Computed values

surface reaction Ru(dmbd)(CO)3* -> Ru(CO)3* + dmbd* over the (0001) facet of Ru precovered with 7.5 NH per nm², 1.59 nm² cell, dmbd: 2,3-dimethylbutadiene / optB88-vdW//rev-vdW-DF2 (remark: the same calculation in rev-vdW-DF2 missed its lab check on clean surfaces' barriers; a ligand is bound by another atom than usual; the layer has a lower arrangement that the search missed; a lower path may have been missed; only an estimate, as no saddle converged) / activation barrier relative to the adsorbed reactant: 1.09 eV
gaseous NiOCl2 / ωB97M-V//ωB97X-D3(BJ) (remark: the singlet is spin-contaminated, so the true gap may be twice this) / energy of the singlet relative to the quintet: 23.2 kJ/mol
gaseous GeH2(OMe2), name: (dimethyl ether)dihydridogermanium / binary-encounter-Bethe (BEB) theory on G0W0 levels//ωB97X-D3(BJ) (remark: not checked against measurements) / Maxwellian electron-impact ionization rate coefficient at Te = 2 eV: 8.1e-16 m³/s / Maxwellian electron-impact ionization rate coefficient at Te = 3 eV: 4.8e-15 m³/s / Maxwellian electron-impact ionization rate coefficient at Te = 5 eV: 2.4e-14 m³/s / Maxwellian electron-impact ionization rate coefficient at Te = 10 eV: 1e-13 m³/s
clean TiN(100) slab, F atom (bonded to C; one of 2 alike) of intact adsorbed CF3, surface coverage 0.86 nm⁻² / PBEsol ΔSCF on r2SCAN+rVV10 geometries (remark: its lab check passed, but had no case like this; the hole is probably overscreened in this small cell) / EB(F 1s) (EF = 0, calibrated to one experimental line): 687.37 eV
BCl3 adsorbate on monoclinic ZrO2(001) bearing 7.5 bridging F per nm² from fluorination, non-dissociative adsorption, θ = 0.93 nm⁻² / ωB97M-V//r2SCAN+rVV10 (remark: not checked against measurements; partly dissociated, with a bond stretched by over 18%) / adsorption energy, negative when adsorption is favourable: -1.46 eV
the reaction HCOOH* → HCOO* + H* on Mo(110) precovered with 3.6 PF3 per nm², 1.12 nm² cell / harmonic transition-state theory on RPBE//rev-vdW-DF2 / base-10 logarithm of the forward reaction rate constant in s⁻¹ at 200 °C: 8.8 / base-10 logarithm of the forward reaction rate constant in s⁻¹ at 300 °C: 9.6 / base-10 logarithm of the forward reaction rate constant in s⁻¹ at 400 °C: 10.2 / base-10 logarithm of the per-site reverse rate constant in s⁻¹ at 300 °C and unit coverages: -1.4
amorphous GaZnO_x (Ga/Zn = 2/1), O atom (bonded to 3 Ga at 1.83 to 1.98 Å), defect-free, melt-quenched sample 5 / r2SCAN with semicore states (remark: such values missed their lab check; a learned potential made the glass) / C_Q(¹⁷O): 4.53 MHz
T-phase (P42/nmc) HfO2 (101) film with 6 layers of metal ions and vacuum on both sides, indexed on a 3.6 × 3.6 × 5.2 Å cell, with 2 H2O taken up on each face, doped with 2 Y for Hf and 1 O vacancy per 45 Å² cell, dopants in the outermost cation layer at the face with the lower vacuum level before doping / one-shot HSE06 on r2SCAN+rVV10 orbitals and geometries (remark: not checked against measurements; includes the doped film's leaving its phase) / solution energy relative to bixbyite Y2O3 and monoclinic HfO2: -0.774 eV per Y